Calculated properties

Crystal, System, Functional, Remark, -1/-2 trap level above the valence band edge of 4H-SiC [eV], Thermodynamic charge-transition level ε(-1/-2) below the conduction-band minimum of 4H-SiC [eV], "ε(-1/-2) − E_VBM, a-SiO2 [eV]", Trap level (-1/-2) below E_C of a-SiO2 [eV]
C on Si's site near the interface of SiO2 on the polar faces of 4H-SiC (model 3), "5.1 Å into the amorphous SiO2 from interface 1, the Si face, (0001), of 4H-SiC against SiO2, at a site bonded to 4 O", hybrid DFT (HSE06), one site in one model; one charge is only metastable; includes a wider rearrangement of the stack; its depth differs with its charge; this method missed its lab check, 3.84, -0.70, 6.50, 0.97